Computed values

Ba3CaTb8Pd4O20 (#30); r²SCAN; D_calc 8.20 g cm⁻³; decomposition energy ΔE_d (compound minus competing phases) 31 meV per atom
KNaBa2V2O8 (#164); r²SCAN; calculated band gap E_g 4.2 eV